Computed values

Compound  System  Theory  Remark  Result
Ru(0001) with 1.0 Br/nm² on the terrace  etch step *Ru + *Br → RuBr(g) (the Ru is an adatom, and takes Br from the terrace), simulation cell with a 1.01 nm² cross-section parallel to the surface  rev-vdW-DF2//r2SCAN+rVV10  not checked against measurements; a structure isn't fully relaxed; its electronic state is in doubt  ΔE_r for forming the adsorbed products, before they desorb 0.38 eV
ligand loss from Mo(N(CH3)2)2* to give Mo(N(CH3)2)* and N(CH3)2* on Mo(321)  -  rev-vdW-DF2  this method puts whole depositions too far uphill  ΔE_r (each adsorbed species calculated separately) -0.42 eV
the reaction cyclo[C(CH2CH3)CH2CH2CH2CH2]* → cyclo[C(CH2CH3)CH2CH2CH2CH]* + H* on Si-terminated IrSi(011) (axes b < a < c)  -  RPBE//rev-vdW-DF2  not checked against measurements  ΔE_r (each adsorbed species calculated separately) 0.38 eV
ligand-loss step on N/Ti-terminated TiN(100) (Ti(CH3CH(CH3)O)(NH)* → Ti(NH)* + CH3CH(CH3)O*)  -  optB88-vdW//rev-vdW-DF2  this method puts whole depositions too far uphill  ΔE_r (each adsorbed species calculated separately) 1.61 eV
the reaction Ta(CH3)3Cl2* + H* → Ta(CH3)2Cl2* + CH4* on Si-terminated TaSi2(10-12)  -  r2SCAN+rVV10//rev-vdW-DF2  this method puts whole depositions too far uphill; the surface itself rearranges  ΔE_r (each adsorbed species calculated separately) -0.75 eV
I ligand loss on Al/Sc-terminated Al3Sc(111) (Al(N(CH3)2)I2* → Al(N(CH3)2)I* + I*)  -  optB88-vdW//rev-vdW-DF2  this method puts whole depositions too far uphill  ΔE_r (each adsorbed species calculated separately) -0.11 eV
the reaction Ti(N(CH3)2)* → Ti* + N(CH3)2* on Si-terminated C49-TiSi2(021) (axes a < c < b)  -  rev-vdW-DF2  this method puts whole depositions too far uphill  ΔE_r (each adsorbed species calculated separately) 0.23 eV
the reaction Si(CH3)2* → SiCH3* + CH3* on Ir(111)  -  RPBE//rev-vdW-DF2  not checked against measurements  ΔE_r (each adsorbed species calculated separately) -0.35 eV
the reaction SiH2OC(CF3)(CHC(CF3)(O))* → hfac* + SiH2* on Cu(111)  hfac: hexafluoroacetylacetonate  r2SCAN+rVV10//rev-vdW-DF2  not checked against measurements  ΔE_r (each adsorbed species calculated separately) 0.39 eV
the reaction C2H2* → 2 CH* on Si-terminated CoSi2(111)  -  RPBE//rev-vdW-DF2  not checked against measurements  ΔE_r (each adsorbed species calculated separately) 1.93 eV
aminated monoclinic HfO2(001) with bridging NH2 and OH densities of 3.8 and 3.8 nm⁻²  etch step *Hf + *OH + HI(g) → *Hf-I + H2O(g) (HI turning OH into H2O), simulation cell with a 1.06 nm² cross-section parallel to the surface  ωB97M-V//r2SCAN+rVV10  not checked against measurements; other bonds change too; the surface is metastable, as it has a lower form  ΔE_rxn (separated reactants → separated products) 0.88 eV; reaction energy before product desorption, relative to the separated reactants -1.56 eV; desorption energy of the product molecule 2.44 eV
amorphous InGaZnO4  reaction In-O + H2O → In-OH + H-O of one molecule with one In-O bond, mean over 3 typical bonds  r2SCAN on r2SCAN+rVV10 geometries  the same calculation in r2SCAN+rVV10 missed its lab check on reaction energies; a learned potential made the glass; the search is unsure in glasses with a metal; at some sites the attacked bond doesn't fully break; at some sites the search may have missed a lower form  reaction energy relative to the gas-phase molecule and the pristine glass (negative = exothermic) 0.99 eV
the reaction CH3Cl* → CH3* + Cl* on Mo/N-terminated β-Mo2N(001)  -  RPBE//rev-vdW-DF2  not checked against measurements  ΔE_r (each adsorbed species calculated separately) -1.55 eV
dissociation of cyclo[CH(SiH2)CHCHCHCH]* into cyclo[CH(SiH)CHCHCHCH]* and H* on the Si-terminated (112) surface of tetragonal MoSi2  -  optB88-vdW//rev-vdW-DF2  not checked against measurements; the surface itself rearranges  ΔE_r (each adsorbed species calculated separately) -0.13 eV
native oxide of tungsten, modeled as amorphous WO3 with 4.1 OH per nm²  reaction Hf(NO3)4 → Hf(NO3)3* + NO3*, cell footprint 1.46 nm²  r2SCAN+rVV10  not checked against measurements; one patch of a glass that a learned potential made  ΔE, separated reactants → adsorbed products, annealed surface -1.31 eV
amorphous SiO2 with 4.1 OH per nm²  reaction [C4H7O2]* + Mo(CO)6 → [C4H7O2]Mo(CO)5* + CO at a full inhibitor layer of butanoic acid (bound by nPrCOOH + OH* → C4H7O2* + H2O; 3.4 per nm²), 1.45 nm² cell  HSE06-D3(BJ)//r2SCAN+rVV10  not checked against measurements; one patch of a glass that a learned potential made; the slab has a lower form  reaction energy to the adsorbed products, relative to the separated reactants 0.27 eV